| compound | case | method | remark | result |
|---|---|---|---|---|
| CH3N(CH3)CHC(CH2)O adsorbed on Cu(111) | - | RPBE//rev-vdW-DF2 | the same calculation in rev-vdW-DF2 missed its lab check | E_f (vs. CH4(g), H2O(g), NH3(g), H2(g)) 8.02 eV |
| missing O atom near the interface of a HfO2 film on Si(001) | 3.2 Å into the amorphous HfO2 from interface 2, the lower (001) face of Si against HfO2, at a site bonded to 3 Hf, Fermi level at the VBM of Si, against O2 molecules | HISS | one site in one model; not checked against measurements | formation energy of the defect with charge q = +1 5.78 eV; formation energy of the defect with charge q = 0 7.03 eV |